Ni2In2Ge in P-3m1 by r2SCAN meta-GGA -> 300 K lattice-scattering resistivity in the basal plane 11.41 μΩ·cm, phonon-limited resistivity along the c axis at room temperature 33.33 μΩ·cm, λ 0.254, mean free path of electrons at room temperature 11.72 nm